FeSnPb in Ima2 / PBEsol / density of states N(E) averaged over approximately E<sub>F</sub> ± 0.2 eV: 0.709 states/eV per atom / near-E<sub>F</sub> spin polarization: -29.36 % / maximum site-projected spin moment: 2.032 μ_B
MgScSn6 in P4/mmm / LAK (remark: doubtful) / density of states N(E) averaged over approximately E<sub>F</sub> ± 0.2 eV: 0.380 states/eV per atom
Ru4Co in Immm / MS-B86bl / density of states N(E) averaged over approximately E<sub>F</sub> ± 0.2 eV: 1.051 states/eV per atom
CaLiGe in #194, on the lattice of CaZnGe / r2SCAN / density of states N(E) averaged over approximately E<sub>F</sub> ± 0.2 eV: 0.829 states/eV per atom
PtCu<sub>6</sub>In in #187 / BEEF-vdW / density of states N(E) averaged over approximately E<sub>F</sub> ± 0.2 eV: 0.346 states/eV per atom
ScZrNi<sub>4</sub>Al<sub>2</sub> in #187 / PBEsol / density of states N(E) averaged over approximately E<sub>F</sub> ± 0.2 eV: 0.761 states/eV per atom / Voigt–Reuss–Hill shear modulus: 55.26 GPa / Hill-averaged Young's modulus: 147.2 GPa / c<sub>11</sub>: 229.6 GPa / c<sub>12</sub>: 117.3 GPa / c<sub>13</sub>: 103.0 GPa
Mo<sub>2</sub>FeB<sub>2</sub> in #127 / PBEsol / density of states N(E) averaged over approximately E<sub>F</sub> ± 0.2 eV: 0.527 states/eV per atom / near-E<sub>F</sub> spin polarization: -37.42 % / maximum site-projected spin moment: 1.600 μ_B / orbital part of the moment on the most strongly magnetic element: 0.053 μ_B
orthorhombic PdSi, +2.25% uniaxial strain along [010], other dimensions held / optB88-vdW / density of states N(E) averaged over approximately E<sub>F</sub> ± 0.2 eV: 0.242 states/eV per atom
MAX-phase V<sub>2</sub>GaC, -0.5% uniaxial strain along [1-100] / r2SCAN+rVV10 / density of states N(E) averaged over approximately E<sub>F</sub> ± 0.2 eV: 0.560 states/eV per atom / E<sub>strain</sub>: 0.284 meV atom⁻¹ / uniaxial tensile stress (negative in compression): -1.534 GPa
SrNiPdSi in #187 / PBEsol / density of states N(E) averaged over approximately E<sub>F</sub> ± 0.2 eV: 0.550 states/eV per atom
Pd<sub>6</sub>TlSb in #123 / WC / density of states N(E) averaged over approximately E<sub>F</sub> ± 0.2 eV: 0.371 states/eV per atom
MgMn<sub>2</sub>C in #160 / PBEsol+SOC / density of states N(E) averaged over approximately E<sub>F</sub> ± 0.2 eV: 0.645 states/eV per atom / maximum site-projected spin moment: 2.221 μ_B / magnitude of the largest atomic orbital magnetic moment: 0.025 μ_B